First-principles data

We ran LDA on Si2GeSn (Pmm2) (remark: without LO-TO splitting) and found that its highest zone-center phonon is 449 cm⁻¹.

We ran r2SCAN on Ge₂Si (P6₃/mmc) (fixed Ni₂Si cell) and found that its density of states within about 0.2 eV of the Fermi level is 0.352 states/eV per atom.

We ran r2SCAN on YNa₂KCl₆ (R3) (remark: doubtful) and found that its electron effective mass is 5.70 electron masses.

When Al₅Ga₃PAs₇ (Pm) (-0.8% uniaxial deformation along [001]) is calculated with PBEsol, the hole mass (harmonic mean over directions) is 0.198 m_e, the energy relative to the unstrained cell is 0.593 meV/atom and the uniaxial stress, positive in tension is -1.005 GPa.

We ran PBEsol on Ru₃Zr₃Si₂Ge (P6̄) and found that its volume is 16 Å³ per atom.

When Sn₃CuRh (I4mm) (fixed RhCuAl₃ cell) is calculated with LDA, the density of states within about 0.2 eV of the Fermi level is 0.462 states/eV per atom.

We ran LDA on Al₄PbBaS₈ (P422) (-3% isotropic strain within the (100) plane) and found that its calculated smallest direct gap is 3.040 eV.

We ran MS1 on MnAl2Ge (Cmcm) (spins alternating (001) planes) and found that its density of states within about 0.4 eV of the Fermi level is 0.257 states/eV per atom, its largest spin moment on one atom is 1.482 μB and its energy relative to the ferromagnetic start is -60.52 meV per Mn atom.

When Ni₄Ta₃ (I4/mmm) is calculated with PET-OMat-S (machine-learned potential), the shear modulus (Hill average) is 71.97 GPa, the Young's modulus (Hill average) is 193.3 GPa, the elastic constant C11 is 263.3 GPa, the elastic constant C12 is 218.4 GPa, the elastic constant C13 is 134.6 GPa and the elastic constant C33 is 345.4 GPa.

When Cd3HgZn6S10 (Pm) is calculated with PET-MAD-S 1.6+D3(BJ) (machine-learned potential), the volume is 22 Å³ per atom.

We ran r2SCAN on V₂NdBaO₅ (P4/mmm) (fixed BaNdMn₂O₅ cell) (remark: doubtful: the cell isn't fully relaxed) and found that its calculated band gap is 0.0 eV.

We ran PBEsol on Cu₃Ag₇ (C2/m) and found that its formation energy is 0.1 eV per atom.